Fr₄BiSbCl₁₂ (P4/mmm, #123) | r2SCAN+rVV10 | 6s orbital population per Bi atom (occupied states) 2.0 | VBM-referenced center of mass of the occupied Bi 6s partial DOS -8.91 eV | 6p orbital population per Bi atom (occupied states) 1.9 | 5s orbital population per Sb atom (occupied states) 0.9 | VBM-referenced center of mass of the occupied Sb 5s partial DOS -9.73 eV | 5p orbital population per Sb atom (occupied states) 2.2
YPaS₃ (Pnma, #62) | r2SCAN meta-GGA | closest Y–S contact distance 2.75 angstrom | closest Pa–S contact distance 2.76 angstrom
Y₅AlTe₄ (I4/m, #87) | HSE06 hybrid DFT | calculated band-gap energy 0.00 eV
ordered Au₇Sb₀.₅As₀.₅ (Amm2, #38) | r2SCAN meta-GGA | avg. Bader vol. (Au) 18.1 Å³ | avg. Bader vol. (Sb) 18.6 Å³ | avg. Bader vol. (As) 17.4 Å³